Simulation summary

| Formula | Symmetry | Case | Functional | Mean atomic volume [Å³ per atom] |
|---|---|---|---|---|
| SrMg5Sn2O | Cm | - | DFT (r2SCAN) | 22 |
| MoH₃F₃ | R3m, #160 | at a pressure of 12 GPa | rev-vdW-DF2 | 8 |
| aluminium sulphide (Al₂S₃) | Imm2, #44 | - | hybrid DFT (HSE06) | 22 |
| sodium cadmium sulfide (Na₆CdS₄) | P6₃mc, #186 | - | DFT (r2SCAN) | 23 |